DFT results

Calculations on monoclinic CrP2O8 (C2/c, monoclinic) (at 300 K) with r2SCAN yield an a-axis phonon thermal conductivity κ_ph of 8.8 W m⁻¹ K⁻¹, a lattice thermal conductivity κ_l in the b direction of 5.7 W m⁻¹ K⁻¹ and a LTC along the c-axis of 3.8 W m⁻¹ K⁻¹.

Calculations on monoclinic CsFeF3 (C2/c, monoclinic) with r2SCAN+U yield an rms vibrational amplitude of F in the a direction at 298 K of 0.118 Å, an rms displacement u_rms of F along [010] at T = 298 K of 0.119 Å and an rms vibrational amplitude of fluorine in the c direction at 298 K of 0.117 Å.

With r2SCAN with spin–orbit coupling, we obtain for electrons in stannite Cu2CdSnS4 (I-42m) (remark: The undoped crystal's own electrons and holes change the coefficient by 10 μV/K or more up to 10¹⁸ per cm³ at 600 K and up to 10¹⁹ at 900 K, and the second set's often at heavier doping and lower temperature too. Those values hang on the gap, and on giving electrons and holes the same relaxation time. r2SCAN usually makes a gap too narrow. HSE06 gives these bands a gap of 1.07 eV) a Seebeck coefficient at 600 K and a carrier concentration of 1e+18 cm⁻³ of -186 uV/K, a Seebeck coefficient at 600 K and a carrier concentration of 1e+19 cm⁻³ of -133 uV/K and a Seebeck coefficient at 600 K and a carrier concentration of 1e+20 cm⁻³ of -55 uV/K.

Calculations on hexagonal Ga3AlSe4 (P63mc, hexagonal) with r2SCAN+rVV10 yield a highest phonon frequency ω_max of 418 cm-1, an average phonon wavenumber of 177 cm-1, a Debye temperature from the mean phonon frequency of 340 K, a largest gap in the vibrational density of states (VDOS) of 30 cm-1, a zero-point energy (ZPE) of 33.0 meV per atom and an isochoric specific heat capacity (298 K) of 0.335 J g⁻¹ K⁻¹.

Calculations on Co2FeSi (P4/mmm) with PBEsol yield a minority-spin electron-phonon coupling constant λ of 0.40 and a minority-spin transport electron-phonon coupling constant of 0.40.

Calculations on cubic HgCd3Se4 (P-43m, cubic) (at 300 K) with r2SCAN+rVV10 yield a lattice thermal conductivity (k_L) of 1.1 W m⁻¹ K⁻¹, an isotope-pure lattice thermal conductivity (LTC) of 1.1 W m⁻¹ K⁻¹, a lattice thermal conductivity at a crystallite size of 100 nm of 0.95 W m⁻¹ K⁻¹, a thermal diffusivity due to phonons of 0.80 mm²/s, a volumetric specific heat at constant volume of 1.40 MJ/(m³ K) and a C_v-weighted anharmonic phonon linewidth as % of frequency of 3.4.

Calculations on p-type conduction in orthorhombic Ag5PS4Cl2 (Amm2, orthorhombic) with r2SCAN with spin–orbit coupling yield a Seebeck coefficient at 900 K and a carrier concentration of 1e+18 cm⁻³ of 783 uV/K, a Seebeck coefficient at 900 K and a carrier concentration of 1e+19 cm⁻³ of 585 uV/K, a Seebeck coefficient at 900 K and a carrier concentration of 1e+20 cm⁻³ of 388 uV/K and a Seebeck coefficient at 900 K and a carrier concentration of 1e+21 cm⁻³ of 197 uV/K.

With r2SCAN with spin–orbit coupling, we obtain for p-type conduction in orthorhombic Ca2MgWN4 (Pmn21, orthorhombic) a Seebeck coefficient at 900 K and a carrier concentration of 1e+18 cm⁻³ of 780 uV/K, a Seebeck coefficient at 900 K and a carrier concentration of 1e+19 cm⁻³ of 582 uV/K, a Seebeck coefficient at 900 K and a carrier concentration of 1e+20 cm⁻³ of 384 uV/K and a Seebeck coefficient at 900 K and a carrier concentration of 1e+21 cm⁻³ of 195 uV/K.

Calculations on rhombohedral SnSe2 (R-3m, rhombohedral) with r2SCAN+rVV10 yield a shortest Sn–Se bond length of 2.71 Å.

With r2SCAN+U, we obtain for tetragonal CoCrWO6 (P42nm, tetragonal) (at 300 K) a median heat-carrier MFP of 130 nm, a median phonon group velocity (heat-carrying modes) of 3.7 km s⁻¹ and a median heat-carrier lifetime of 31 ps.

With r2SCAN, we obtain for rhombohedral Ba6Y2W3O18 (R-3m, rhombohedral) an E above hull of 0.0 meV per atom, an E_coh of 6.43 eV/atom, a ρ of 7.11 g/cm³ and a formation enthalpy with spin-orbit coupling of -3.127 eV/atom.

Calculations on Sr3ZnO4 (Cmmm) with r2SCAN (remark: has imaginary modes) yield an ion-clamped dielectric constant of 3.97, an index of refraction of 1.99, a Δn of 0.042, a below-bandgap Fresnel reflectance of 0.110, an electronic polarizability α_e of 14.8 Å³ per formula unit and a highest polar longitudinal optical phonon frequency of 512 cm-1.